Simulation summary

the gas-phase oxidative addition Ru(chd)(CO)2 + PH3 → RuH(PH2)(chd)(CO)2 (chd: 1,3-cyclohexadiene) was studied in transition-state theory with Eckart tunneling on ωB97M-V//ωB97X-D3(BJ) (remark: this method missed its lab check on rates; overstated, as the saddle lies below the reactants; may be far slower at low pressure; the pair may be trapped as a complex), where its log10 of the reaction probability per collision (100 °C, high-pressure limit) equals 0.0, its log10 of the reaction probability per collision (200 °C, high-pressure limit) equals -0.1, its log10 of the reaction probability per collision (300 °C, high-pressure limit) equals -0.4 and its log10 of the reaction probability per collision (400 °C, high-pressure limit) equals -0.8.

the gas-phase reaction IrCl3 + HCOOH → Ir(HCOO)Cl2 + HCl was studied in transition-state theory with Eckart tunneling on ωB97M-V//ωB97X-D3(BJ) (remark: this method missed its lab check on rates; overstated, as the saddle lies below the reactants; strong spin-orbit coupling is left out), where its log10 of the reaction probability per collision (100 °C, high-pressure limit) equals -3.4, its log10 of the reaction probability per collision (200 °C, high-pressure limit) equals -3.8, its log10 of the reaction probability per collision (300 °C, high-pressure limit) equals -4.0 and its log10 of the reaction probability per collision (400 °C, high-pressure limit) equals -4.2.

Within transition-state theory with Eckart tunneling on ωB97M-V//ωB97X-D3(BJ), the gas-phase reaction SiH2(CH3)2 + H2 → SiH3CH3 + CH4 (remark: this method missed its lab check on rates) is found to have a log10 of the reaction probability per collision (100 °C, high-pressure limit) of -44.1, a log10 of the reaction probability per collision (200 °C, high-pressure limit) of -35.8, a log10 of the reaction probability per collision (300 °C, high-pressure limit) of -30.2 and a log10 of the reaction probability per collision (400 °C, high-pressure limit) of -26.2.

Within transition-state theory with Eckart tunneling on ωB97M-V//ωB97X-D3(BJ), the gas-phase oxidative addition Rh(EtCp) + CH3OH → RhH(CH3O)(EtCp) (remark: this method missed its lab check on rates; needs a change of spin, so may be far slower; another path, which needs no crossing of spins, may set the rate; may be far slower at low pressure) is found to have a log10 of the reaction probability per collision (100 °C, singlet path, high-pressure limit) of -8.1, a log10 of the reaction probability per collision (200 °C, singlet path, high-pressure limit) of -7.9, a log10 of the reaction probability per collision (300 °C, singlet path, high-pressure limit) of -7.6 and a log10 of the reaction probability per collision (400 °C, singlet path, high-pressure limit) of -7.5.

Within transition-state theory with Eckart tunneling on ωB97M-V//ωB97X-D3(BJ), gas-phase ligand exchange between RhCl3 and SiH(CH3)3 to form RhHCl2 and SiCl(CH3)3 (remark: not checked against measurements; in ωB97M-V at 300 °C it's limited by collisions, so only an upper bound; a ground state's spin is unsure; needs a change of spin, so may be far slower; overstated, as the saddle lies below the reactants) is found to have a log10 of the reaction probability per collision (100 °C, singlet path, high-pressure limit) of 0.0, a log10 of the reaction probability per collision (200 °C, singlet path, high-pressure limit) of 0.0, a log10 of the reaction probability per collision (300 °C, singlet path, high-pressure limit) of 0.0 and a log10 of the reaction probability per collision (400 °C, singlet path, high-pressure limit) of 0.0.

the gas-phase insertion GeH4 + SiHCl → GeH3SiH2Cl was studied in transition-state theory with Eckart tunneling on ωB97M-V//ωB97X-D3(BJ) (remark: this method missed its lab check on rates; a lower saddle may exist; may be far slower at low pressure), where its log10 of the reaction probability per collision (100 °C, high-pressure limit) equals -6.2, its log10 of the reaction probability per collision (200 °C, high-pressure limit) equals -5.7, its log10 of the reaction probability per collision (300 °C, high-pressure limit) equals -5.3 and its log10 of the reaction probability per collision (400 °C, high-pressure limit) equals -5.0.

Within transition-state theory with Eckart tunneling on ωB97M-V//ωB97X-D3(BJ), the gas-phase protolysis MoO2(acac)2 + N2H4 → MoO2(NH2NH)(acac) + Hacac (Hacac: acetylacetone (enol), acac: acetylacetonate) (remark: this method missed its lab check on rates) is found to have a log10 of the reaction probability per collision (100 °C, high-pressure limit) of -7.6, a log10 of the reaction probability per collision (200 °C, high-pressure limit) of -7.2, a log10 of the reaction probability per collision (300 °C, high-pressure limit) of -6.9 and a log10 of the reaction probability per collision (400 °C, high-pressure limit) of -6.7.

the gas-phase abstraction by Cl from the nickel complex Ni(tmeda)Cl2, yielding Ni(CH3N(CH3)CH2CHN(CH3)CH3)Cl2 and HCl (tmeda: tetramethylethylenediamine) was studied in transition-state theory with Eckart tunneling on ωB97M-V//ωB97X-D3(BJ) (remark: not checked against measurements; spin-contaminated; part of the path wasn't followed, so the barrier may be higher; overstated, as the saddle lies below the reactants), where its log10 of the reaction probability per collision (100 °C, high-pressure limit) equals 0.0, its log10 of the reaction probability per collision (200 °C, high-pressure limit) equals -0.2, its log10 of the reaction probability per collision (300 °C, high-pressure limit) equals -0.5 and its log10 of the reaction probability per collision (400 °C, high-pressure limit) equals -0.8.

the gas-phase ligand exchange Ta(C2H5)(CH3)3Cl + Zn(C2H5)2 → Ta(C2H5)2(CH3)3 + Zn(C2H5)Cl was studied in transition-state theory with Eckart tunneling on ωB97M-V//ωB97X-D3(BJ) (remark: not checked against measurements), where its log10 of the reaction probability per collision (100 °C, high-pressure limit) equals -12.6, its log10 of the reaction probability per collision (200 °C, high-pressure limit) equals -11.8, its log10 of the reaction probability per collision (300 °C, high-pressure limit) equals -11.3 and its log10 of the reaction probability per collision (400 °C, high-pressure limit) equals -10.9.

Within transition-state theory with Eckart tunneling on ωB97M-V//ωB97X-D3(BJ), the gas-phase allyl/chloride exchange between (C5H5)Ni(C3H5) and SiCl(CH3)3, forming (C5H5)NiCl and Si(CH2CHCH2)(CH3)3 (remark: not checked against measurements; needs a change of spin, so may be far slower; a path in another spin may be far faster) is found to have a log10 of the reaction probability per collision (100 °C, triplet path, high-pressure limit) of -25.7, a log10 of the reaction probability per collision (200 °C, triplet path, high-pressure limit) of -21.4, a log10 of the reaction probability per collision (300 °C, triplet path, high-pressure limit) of -18.6 and a log10 of the reaction probability per collision (400 °C, triplet path, high-pressure limit) of -16.6.

the gas-phase silylation GeH4 + SiH2Cl2 → GeH3SiHCl2 + H2 was studied in transition-state theory with Eckart tunneling on ωB97M-V//ωB97X-D3(BJ) (remark: not checked against measurements), where its log10 of the reaction probability per collision (100 °C, high-pressure limit) equals -40.5, its log10 of the reaction probability per collision (200 °C, high-pressure limit) equals -32.8, its log10 of the reaction probability per collision (300 °C, high-pressure limit) equals -27.7 and its log10 of the reaction probability per collision (400 °C, high-pressure limit) equals -24.0.

the gas-phase reaction HfI4 + CH3CH2OH → Hf(CH3CH2O)I3 + HI was studied in transition-state theory with Eckart tunneling on ωB97M-V//ωB97X-D3(BJ) (remark: this method missed its lab check on rates), where its log10 of the reaction probability per collision (100 °C, high-pressure limit) equals -4.3, its log10 of the reaction probability per collision (200 °C, high-pressure limit) equals -4.5, its log10 of the reaction probability per collision (300 °C, high-pressure limit) equals -4.5 and its log10 of the reaction probability per collision (400 °C, high-pressure limit) equals -4.5.